Computed values

[r²SCAN] CuAgCdGeSe₂Te₂ in P1, no. 1, uniaxially strained by +1% along [010] (remark: doubtful: the gap is so narrow that the bands may be crossed or inverted): calculated band-gap energy = 0.11 eV